Calculated properties

a-InGaZnO4 (cooling rate 3 K/ps), O atom (neighbours Ga at 1.84 Å (which has 4 O), Zn at 1.94 Å (3 O), In at 2.19 Å (5 O), In at 2.50 Å (5 O); H at 2.25 Å; 2.25 Å from the defect) at an O vacancy holding one H (charge -1; as H on metal; the missing O was bonded to 2 In and 1 Zn; nearest metals In at 1.8 Å, In at 1.9 Å, Zn at 2.2 Å, Ga at 3.3 Å and Zn at 3.5 Å) by HSE06 on r2SCAN geometries (remark: such values missed their lab check; a learned potential made the glass; it may ionize in a larger cell; metals trap two of the electrons, and in HSE06 such forms are almost never as stable as charge +1) => C_Q(¹⁷O) 2.28 MHz, EFG tensor asymmetry 0.77
amorphous Ga-Zn oxide (Ga:Zn = 1:1), O atom (bonded to 2 Ga and 2 Zn at 1.85 to 2.09 Å), defect-free, quenched sample 4 by LAK on r2SCAN geometries (remark: such values missed their lab check; a learned potential made the glass) => C_Q(¹⁷O) -2.97 MHz
amorphous InGaZnO_x (In/Ga/Zn molar ratio 2/1/1), O atom (bonded to 1 In and 2 Ga; 2.57 Å from the defect) at interstitial H (charge -1; as a hydroxyl; nearest metals Ga at 2.2 Å, Zn at 2.3 Å, In at 2.4 Å, In at 3.0 Å and In at 3.0 Å) by r2SCAN meta-GGA (remark: such values missed their lab check; a learned potential made the glass; it may ionize in a larger cell; metals trap two of the electrons, and in HSE06 such forms are almost never as stable as charge +1) => C_Q(¹⁷O) 5.54 MHz, EFG tensor asymmetry 0.43
amorphous Ga-Zn oxide (Ga:Zn = 2:1), O atom (bonded to 2 Ga and 1 Zn at 1.84 to 1.93 Å), defect-free, quenched sample 4 by r2SCAN with semicore states (remark: such values missed their lab check; a learned potential made the glass) => C_Q(¹⁷O) 5.56 MHz